| compound | symmetry | case | method | remark | result |
|---|---|---|---|---|---|
| PdNiAg2 | Pmmm | (110) surface, 4.6 Å film | DFT-PBE | - | density of states within about 0.2 eV of the Fermi level 1.017 states/eV per atom; spin polarisation near the Fermi level -58.84 %; largest spin moment on one atom 0.663 μB |
| (010)-oriented Ta₂O₅ surface | Pmmn, no. 59 | 6.5 Å slab | DFT-PBE | doubtful: it includes the strain energy of another functional's geometry | surface energy 0.6 J/m2 |
| NaKTeO₃ | P3, no. 143 | - | DFT (LDA) | - | hole mass (harmonic mean over directions) 1.898 m_e |
| CrNaSe₂ | R3̄m, no. 166 | calcium replacing sodium (Ca_Na), 1 of 7 replaced | SevenNet-0 (machine-learned potential) | - | substitution energy -1.5 eV |
| EuS | Fm3̄m, no. 225 | - | DFT-PBE | doubtful | density of states within about 0.4 eV of the Fermi level 0.292 states/eV per atom; spin polarisation near the Fermi level 80.50 % |
| HfSnGe₂O₈ | P2, no. 3 | - | DFT-PBEsol | - | mean electron effective mass 0.29 m_e |
| LiCsTeO₄ | I4̄, no. 82 | - | SevenNet-0+D3(BJ) (machine-learned potential) | - | formation energy -1.5 eV/atom |
| L12 Pd₃Cu | - | - | DFT-PBE | - | density of states within about 0.4 eV of the Fermi level 0.972 states/eV per atom; shear modulus (Hill average) 50.31 GPa; Young's modulus (Hill average) 136.7 GPa; highest zone-centre vibration of the computed cell 218.8 cm⁻¹; Drude plasma energy (mean over directions) 6.535 eV; resistivity times mean free path, ρλ (mean over directions) 6.189 10⁻¹⁶ Ω m² |
| CdSn5O6 | Pm | sheet, 1 layer | PBE+D3(BJ) | - | formation energy -1.1 eV/atom |
| ZnTa₄SiC₂ | P6̄m2, no. 187 | neutral interstitial tantalum (Taᵢ), calculated in a cell of 32 atoms | DFT-PBEsol | - | largest shift of a host atom 1.856 Å |
| Sn₂Co₃Mo₃Si₂ | Pm, no. 6 | - | DFT (r2SCAN) | - | formation energy 0.0 eV/atom |
| (001)-oriented KO₄I surface | I4₁/a, no. 88 | 9.7 Å slab | DFT-PBE | - | electron affinity 5.3 eV |